Crystal, Symmetry, Case, Method, Workfunction [eV]
orthorhombic Sc3Rh(110), Pnma, 7.8 Å film, GGA-PBEsol, 3.63